[r²SCAN+rVV10] (110)-oriented AlSb surface, AlSb-terminated, with AlSb beneath, from the bulk band edges: E_vac − E_VBM = 5.06 eV; vs measured: ionisation energy 5.22 eV (single crystal, (110) face, 2e+17 carriers per cm³, 300 K, p-type, photoemission threshold)
[DFT (r2SCAN)] BiMg2MnO6 in R3, (2-1-13) surface, ending in Mg over O, from the bulk band edges: E_vac − E_VBM = 5.78 eV
[hybrid DFT (HSE06)] (100)-oriented B2S3 surface in P21/c, monoclinic, B-terminated, with 2 S and B beneath, from the bulk band edges: E_vac − E_VBM = 6.95 eV
[hybrid DFT (HSE06)] (100)-oriented β-PtI2 surface, I-terminated, with Pt, I and I beneath, from the bulk band edges: E_vac − E_VBM = 6.10 eV
[DFT (r2SCAN)] (001)-oriented monoclinic Al2Y4O9 surface, terminated by a half-occupied layer of O, with O, Y, Y, O, O, Al, AlO3, Y, Y, O, O, O, O, Y, Y, AlO3, Al, O, O, Y, Y, O and 2 O beneath, from the bulk band edges: E_vac − E_VBM = 6.17 eV
[hybrid DFT (HSE06)] (110)-oriented Sn4AuK3 surface in Pmmn, orthorhombic, terminated by a half-occupied layer of K, with K and Sn beneath, from the bulk band edges: E_vac − E_VBM = 2.92 eV
[DFT (r2SCAN)] (11-1)-oriented BaSiO3 surface in C2/c, monoclinic, terminated by O (out of SiO), with O, Si (out of SiO) and O beneath, from the bulk band edges: E_vac − E_VBM = 6.58 eV
[DFT (r2SCAN)] CaPd3Ti4O12 in Im-3, (310) surface, ending in O over 2 Ti (out of Pd2Ti2) and O, from the bulk band edges: E_vac − E_VBM = 5.30 eV
[hybrid DFT (HSE06)] (102)-oriented Ga2MgSiN4 surface in I-42m, tetragonal, Ga2MgSiN4-terminated, with Ga2MgSiN4 beneath, from the bulk band edges: E_vac − E_VBM = 6.58 eV
[DFT (r2SCAN)] (010)-oriented BaSbF5 surface in Pbcm, orthorhombic, terminated by 2 F, with Sb beneath, from the bulk band edges: E_vac − E_VBM = 7.23 eV
[DFT (r2SCAN)] (-111)-oriented CuB2S4O16 surface in P-1, triclinic, terminated by 2 O, with B beneath, from the bulk band edges: E_vac − E_VBM = 8.20 eV
[hybrid DFT (HSE06)] (110)-oriented Ag3YP2S8 surface in C2/c, monoclinic, AgS-terminated, with Ag and S beneath, from the bulk band edges: E_vac − E_VBM = 5.82 eV
[r²SCAN+rVV10] (-111)-oriented C26H36Cd2N2S6 surface in P-1, triclinic, terminated by H (out of HS), with H, C (out of CH), a half-occupied layer of H, H (out of CH), H2S, C, S (out of HS) and CdNH2 beneath, from the bulk band edges: E_vac − E_VBM = 4.81 eV
[hybrid DFT (HSE06)] (11-20)-oriented In4CdAs4Se surface in R3m, rhombohedral, In4CdAs4Se-terminated, with In4CdAs4Se beneath, from the bulk band edges: E_vac − E_VBM = 5.24 eV
[DFT (r2SCAN)] half-Heusler TiPtSn in F-43m, (100) surface, ending in half a plane of Pt over TiSn, from the bulk band edges: E_vac − E_VBM = 4.71 eV
[hybrid DFT (HSE06)] (01-12)-oriented MgCsH3 surface in R-3m, rhombohedral, terminated by a half-occupied layer of H, with Cs beneath, from the bulk band edges: E_vac − E_VBM = 4.69 eV